Q: What does r2SCAN+rVV10 give for D024 ZrPd$_{3}$?
A: The mass per unit volume is 10.78 g/cm3, the decomposition energy (negative if stable) is -146 meV atom⁻¹, the cohesive energy per atom is 5.68 eV per atom and the electronic DOS g(E$_{F}$) is 0.191 per eV per atom.

Q: What does r2SCAN+rVV10 give for NF$_{3}$ [R3c, No. 161]?
A: The ΔE$_{f}$ is -0.6 eV per atom.

Task: estimate the strained cells' levels (r2SCAN, without spin-orbit coupling) result for lithium aluminum germanide (LiAlGe$_{6}$) [P$\bar{1}$, No. 2] (temperature: 900, bands: hse06, carriers: holes, doping: 19).
Answer: hole deformation potential Ξ$_{h}$ 1.7 eV

Task: estimate the r²SCAN result for cesium barium tungsten oxide (Cs$_{2}$BaW$_{2}$O$_{8}$) [R$\bar{3}$m, No. 166].
Answer: volume 20 Å3/atom

Q: What does r2SCAN+U give for tantalum vanadium oxide (TaVO$_{4}$) [P4$_{2}$, No. 77]?
A: The largest site-resolved magnetic moment is 1.52 μ_B, the magnetisation μ$_{0M}$ is 0.00 T and the ferromagnetic stabilization energy relative to the lowest competing magnetic order is -5 meV per magnetic atom.

Task: estimate the r²SCAN result for magnesium cadmium vanadium oxide (Mg$_{2}$CdV$_{2}$O$_{8}$) [P2$_{1}$/c, No. 14].
Answer: B$_{0}$ 76 GPa

Q: What does r²SCAN give for KTh$_{2}$Si$_{6}$N$_{11}$ [P4bm, No. 100]?
A: The mass per unit volume is 5.50 g/cm3, the decomposition energy (negative if stable) is 11 meV atom⁻¹ and the cohesive energy per atom is 6.03 eV per atom.

Task: estimate the r²SCAN result for zirconium nitride (Zr$_{5}$N$_{4}$) [Cmmm, No. 65].
Answer: volume 13 Å3/atom